{"formula": "WTi₃Si₂Ge₂", "sg": "Pm, monoclinic", "xc": "vdW-DF-cx", "remark": "doubtful: it includes the strain energy of another functional's geometry", "formation energy [eV/atom]": -0.38}
{"formula": "Si3CGe2", "sg": "P3m1", "xc": "PBE", "density of states within about 0.2 eV of the Fermi level [states/eV per atom]": 0.116, "shear modulus (Hill average) [GPa]": 55.56, "Young's modulus (Hill average) [GPa]": 137.6, "elastic constant C11 [GPa]": 145.6, "elastic constant C12 [GPa]": 54.82, "elastic constant C13 [GPa]": 41.14}